B diffusion into the Mo(110) surface, 1.8 B atoms/nm², from its most stable site up to 2.15 Å deep to that 2.15 to 4.3 Å deep; rev-vdW-DF2 + harmonic transition-state theory (remark: not checked against measurements); decadic logarithm of the 200 °C rate coefficient in s⁻¹: -4.4; decadic logarithm of the 300 °C rate coefficient in s⁻¹: -1.3; decadic logarithm of the 400 °C rate coefficient in s⁻¹: 0.9
amorphous InGaZnO4 (cooled at 3 K/ps), O atom (bonded to 3 In and 1 Ga; to 2 In and 1 Ga without the defect; 2.48 Å from the defect) at interstitial H (charge -1; as a hydroxyl; nearest metals Ga at 2.4 Å, In at 2.7 Å, Ga at 2.7 Å, In at 2.9 Å and Ga at 3.2 Å); DFT (r2SCAN) (remark: such values missed their lab check; a learned potential made the glass; it may ionize in a larger cell; metals trap two of the electrons, and in HSE06 such forms are almost never as stable as charge +1); ¹⁷O C_Q: -3.08 MHz; electric-field-gradient (EFG) asymmetry η: 0.53
V_O+H complex in a-InZnO with In:Zn = 1:5, mean over 3 sites with 2 In + 2 Zn around the site; hybrid DFT (HSE06) (remark: a learned potential made the glass; not checked against measurements; in r2SCAN it would probably ionise first at some sites); minimum barrier for a single hop converting M–H to hydroxyl, q = +1: 1.35 eV
oxygen interstitial (O_i) in a-In-Ga-Zn-O with In:Ga:Zn = 1:2:1, at a site where it rests at charge 0 as a peroxide ion, with O bonded to Ga at 1.89 Å, Zn at 2.09 Å, and O bonded to Zn at 2.03 Å, In at 2.16 Å, Fermi level at the conduction band minimum, against ½O2; HSE06 (relaxed in HSE06) (remark: a learned potential made the glass; not checked against measurements, and a related check on crystals missed; one site in one model; a lower form of another sort isn't counted); defect formation energy, q = -1: 0.52 eV
CH<sub>2</sub>OH* → HCHO* + H* on Al/Rh-terminated RhAl(110); r2SCAN+rVV10//rev-vdW-DF2 (remark: the same calculation in rev-vdW-DF2 missed its lab check); activation energy from the adsorbed reactant: 0.53 eV
gaseous HfF2(OH)2⁻, doublet, anion of: difluorodihydroxohafnium; ωB97X-D3(BJ) (remark: the ion is at best metastable); zero-point energy: 0.778 eV; minimum harmonic frequency ω<sub>min</sub>: 79 cm^-1; harmonic wavenumber of the highest-frequency mode: 3921 cm^-1
monoclinic HfO2(010) between W(110) electrodes, O atom (bonded to 2 W at 2.08 to 2.29 Å and 2 Hf at 2.08 to 2.32 Å; 1.7 Å into the monoclinic HfO2(010) from the electrode's outer plane) in a stack; r2SCAN ΔSCF (remark: atoms' shifts narrowly missed their lab check; one small model of the interface; the shift's zero is unsure by a few tenths of an eV); O 1s core-electron binding energy shift (ΔCEBE), zeroed at the mean 3 to 5.5 Å from the metal in the monoclinic HfO<sub>2</sub>(010) layer: -0.34 eV
Ni(111) under 1.5% of biaxial compression; RPBE; WF: 4.92 eV